Calculated properties

Compound	Symmetry	Theory	Remark	Highest phonon wavenumber at q = 0 (without LO–TO splitting) [1/cm]
Mn₆PtNiN₂	P4/mmm, No. 123	PET-OMat-S (machine-learned potential)	without LO-TO splitting	613